Simulation summary

Compound & Case & Theory & Ir Mössbauer shift δ (w.r.t. Ir metal) [mm/s] \\
\hline
6H-perovskite Ba3LuIr2O9 & Ir-193 Moessbauer spectrometry & r2SCAN & -0.41 \\